Simulation summary

- V_O near the orthorhombic Hf0.5Zr0.5O2(100)/amorphous Al2O3 interface, at a depth of 2.3 Å in amorphous Al2O3 from interface 1, 3-fold coordinated by Al: TASK (remark: one site in one model; a lower structure may be missing; the same calculation in HSE06 missed its lab check) effective correlation energy U (charge +1) -0.83 eV
- an O vacancy near the interface of amorphous Al2O3 on β-Ga2O3(-201), 3.7 Å into the amorphous Al2O3 from interface 1, at a site bonded to 3 Al: HSE06 (remark: one site in one model; a lower structure may be missing; this method missed its lab check) effective correlation energy U (charge +1) -0.24 eV
- O interstitial near the amorphous HfO2/amorphous In2O3 interface, at a depth of 6.8 Å in amorphous In2O3 from interface 1, bonded to 1 In + 2 O for q = +2 and to 4 In for q = -2: r2SCAN (remark: one site in one model; the defect moves or rebonds away from this site; its depth differs with its charge; the same calculation in HSE06 missed its lab check) effective correlation energy U (charge +1) -0.41 eV
- H interstitial near the amorphous Y2O3/amorphous SiO2 interface, 3.9 Å from interface 1 in a-SiO2, bonded to 1 O for q = +1 and to 1 Si for q = -1: HISS (remark: one site in one model; its depth differs with its charge; the same calculation in HSE06 missed its lab check) effective correlation energy U (charge 0) -1.48 eV
- a W vacancy near the interface of amorphous HfO2 on monolayer WS2, 3.1 Å into the monolayer WS2 from interface 2, at a site bonded to 6 S: TASK (remark: one site in one model; includes a wider rearrangement of the stack; not converged with the cell's size; a broken-symmetry spin state; the same calculation in HSE06 missed its lab check) effective correlation energy U (charge +3) 0.57 eV
- N on O's site near the interface of amorphous SiO2 on amorphous InGaZnO4, 1.3 Å into the amorphous InGaZnO4 from interface 1, at a site bonded to 1 Ga + 2 In: TASK (remark: one site in one model; includes a wider rearrangement of the stack; not converged with the cell's size; an unsure charge correction; the same calculation in HSE06 missed its lab check) effective correlation energy U (charge +3) -0.21 eV
- a-In-Ga-Zn-O (In:Ga:Zn = 4:1:1) containing an O_i defect, at a site where it rests at charge 0 as a peroxide ion, with O bonded to Ga at 2.00 Å, In at 2.26 Å, Zn at 2.30 Å, and O bonded to Zn at 1.99 Å, Ga at 2.03 Å, In at 2.28 Å: r2SCAN (remark: a learned potential made the glass; not checked against measurements, and a related check on crystals missed; a single hole may be bound too weakly; one site in one model; includes a lasting rearrangement of the glass) effective correlation energy U 0.45 eV
- an O vacancy near the interface of nitrided SiO2 on the polar faces of 4H-SiC, 5.4 Å into the amorphous SiO2 from interface 2, the C face, (000-1), of 4H-SiC against nitrided SiO2, at a site bonded to 2 Si: HISS (remark: one site in one model; the carrier is trapped on other atoms nearby; its rebonding leaves an atom further out short of a bond; not converged with the cell's size; the same calculation in HSE06 missed its lab check) effective correlation energy U (charge +1) 1.85 eV